Calculated properties

- Zr<sub>6</sub>RuO (P-1): SOGGA (remark: doubtful: it includes the strain energy of another functional's geometry) formation energy from the elements -0.83 eV atom⁻¹
- KAlSeTe (P222<sub>1</sub>): PBEsol+D3(BJ) (remark: doubtful: it includes the strain energy of another functional's geometry) formation energy from the elements -0.84 eV atom⁻¹
- Fe4Rh5Zn (P4/mmm): LAK (remark: doubtful: it includes the strain energy of another functional's geometry) formation energy from the elements -0.39 eV atom⁻¹
- La<sub>3</sub>Cu<sub>2</sub>Li<sub>4</sub> (C2/m): HSE06 formation energy from the elements 0.00 eV atom⁻¹
- TiTa<sub>2</sub>Mo<sub>5</sub> (I4/mmm): PET-MAD-S 1.6 (machine-learned potential) formation energy from the elements -0.15 eV atom⁻¹
- SbSnPS6 (R3): MACE-MPA-0 (machine-learned potential) formation energy from the elements -0.08 eV atom⁻¹
- Ti4Pd (I4/mmm): MACE-MPA-0 (machine-learned potential) formation energy from the elements -0.25 eV atom⁻¹
- Li<sub>3</sub>AgSc<sub>8</sub>Ni<sub>4</sub> (I4/mmm): PBEsol formation energy from the elements -0.24 eV atom⁻¹
- BaCa<sub>2</sub>Pb (Cmcm): SCAN (remark: doubtful: it includes the strain energy of another functional's geometry) formation energy from the elements -0.52 eV atom⁻¹
- MnSn<sub>6</sub> (Cmcm): PBEsol formation energy from the elements 0.10 eV atom⁻¹
- Mo<sub>2</sub>NbW<sub>5</sub> (Cmmm): r2SCAN+SOC formation energy from the elements -0.02 eV atom⁻¹
- TlAu<sub>2</sub>PO<sub>4</sub> (I-42m): PBEsol formation energy from the elements -0.93 eV atom⁻¹